r2SCAN+D3(BJ) predicts that the Vac_S[0] defect (site 6 of 8) in V₂WMoS₈ [P3m1] (36-atom cell, from the pure elements) has a formation energy of 3.51 eV.
r²SCAN predicts that Ag₂Cu₇ [C2/m] has a density of states within about 0.2 eV of the Fermi level of 0.273 states/eV per atom.
HSE predicts that the Al_Zn[0] defect (site 2 of 4) in Mg₃Zn₈Al [Cm] (36-atom cell) has a density of states within about 0.4 eV of the Fermi level of 0.252 states/eV per atom.
SG4 predicts that Cl substituting for Se in Nb5Se4 [I4/m] (1 in 12) has a density of states within about 0.4 eV of the Fermi level of 0.540 states/eV per atom.
HSE predicts that the (100) face of Ir₃RhIn₄ [I4/mmm] (4.6 Å film) (remark: doubtful) has a density of states within about 0.2 eV of the Fermi level of 0.571 states/eV per atom.
DFT-LDA predicts that the (010) face of HgZnS₂ [Pna2₁] (7.9 Å film) (remark: doubtful: it includes the strain energy of another functional's geometry) has a surface energy of 0.50 J/m².
r²SCAN gives the (010) surface of NbVSb4 [Cm] (7.2 Å film) a surface energy of 1.23 J/m².
GGA-PBEsol gives Hf₆In₂N [Fm3̄m] a formation energy of -0.57 eV per atom.
r2SCAN+SOC predicts that the V_Ga[0] defect (5-fold site) in Hf₃Cu₆Ga₅ [C2/m] (28-atom cell, from the pure elements) (remark: doubtful: it includes the strain energy of another functional's geometry) has a formation energy of 2.20 eV.
GGA-PBEsol gives LaZn₂GaAl [Imm2] a lowest optical phonon at the zone centre (negative if imaginary) of 85.21 cm⁻¹.
PET-OMAD-S (machine-learned potential) predicts that RbBS₂ [R3̄c] has a formation energy of -0.88 eV per atom.
r²SCAN predicts that the Sᵢ[0] defect in BaSi₂ [P6/mmm] (36-atom cell) has a largest shift of a host atom of 0.384 Å.
DFT-LDA predicts that the In_Ni defect in Ca₂NiN₂ [I4/mmm] (1 in 6) (remark: doubtful) has a net spin moment of the cell of 1.096 μB.
HSE predicts that Pb₂PdCl₆ [P2₁/c] has a calculated band gap of 2.98 eV.
HSE gives the Al_Ge defect in Ge₂SiN₄ [I4̄2d] (25% Al) a calculated widest gap near the Fermi level of 3.503 eV, a calculated gap between filled and empty levels of 0.000 eV, a net spin moment of the cell of 1 μB and a largest spin moment on one atom of 0.135 μB.
PET-MAD-S 1.6 (machine-learned potential) gives Hf₂ZrSe₄ [P1] an energy of mixing from Zr3Se4 and Hf3Se4 in the C2/m structure of -4.744 meV/atom.